Calculated properties

gas-phase silylation Pt(MeCp)(CH3)3 + Si2H6 → Pt(MeCp)(SiH3)(CH3)2 + SiH3CH3; ωB97X-D3(BJ); Pt-Si distance (new bond in the first product) 2.28 Å; Pt-Si Mayer bond order (new bond in the first product) 0.97; Hirshfeld charge on the Pt in the first product 0.40 e; Si-C distance (new bond in the second product) 1.87 Å; Si-C Mayer bond order (new bond in the second product) 1.10; Hirshfeld charge on the Si in the second product 0.31 e
gas-phase silylation Pt(CH3)2(cod) + SiH4 → Pt(SiH3)(CH3)(cod) + CH4, cod: 1,5-cyclooctadiene; ωB97X-D3(BJ); Pt-Si distance (new bond in the first product) 2.31 Å; Pt-Si Mayer bond order (new bond in the first product) 0.96; Hirshfeld charge on the Pt in the first product 0.25 e; H-C distance (new bond in the second product) 1.10 Å; H-C Mayer bond order (new bond in the second product) 1.00